{"compound": "Cu2SnSeTe2", "space_group": "Cmc2_1", "method": "SevenNet-0 (machine-learned potential)", "atomic volume [Å³/atom]": 27.8}